Computed values

Task: estimate the r²SCAN+rVV10 result for Os at the Fe position in tetragonal TiFeO4 in #119 (on 1 of 5 sublattice sites) (remark: doubtful).
Answer: substitution energy -0.05 eV

Task: estimate the mBEEF result for Mo at the Fe position in rhombohedral Zr2Nb3Fe in #166 (on 1 of 4 sublattice sites) (remark: doubtful: it includes the strain energy of another functional's geometry).
Answer: substitution energy -0.17 eV

Q: What does PET-OMAD-S (machine-learned potential) give for Au at the Zn position in monoclinic CaZnAl in #12 (on 1 of 12 sublattice sites)?
A: The substitution energy is -1.10 eV.

Q: What does r²SCAN+rVV10 give for Rh at the Co position in orthorhombic NbCoB2 in #62 (on 1 of 8 sublattice sites)?
A: The substitution energy is 0.52 eV.

Q: What does r²SCAN+SOC give for In at the Pt position in hexagonal Pt2B in #194 (on 1 of 16 sublattice sites)?
A: The substitution energy is -0.36 eV.

Q: What does r²SCAN+rVV10+SOC give for Cd substituting for Ir in Cr3Ir in Pm-3n (1 in 8)?
A: The substitution energy is 2.74 eV.

Q: What does DFT (PBEsol) give for S at the O position (next to 1 Ca and 2 Sn) in monoclinic K2CaSnO4 in #10 (on 1 of 16 sublattice sites)?
A: The substitution energy is 2.47 eV.

Q: What does PET-MAD-S 1.6 (machine-learned potential) give for Ge at the As position (site 1 of 2) in rhombohedral Y8SiAs4S3 in #166 (on 1 of 8 sublattice sites)?
A: The substitution energy is 1.58 eV.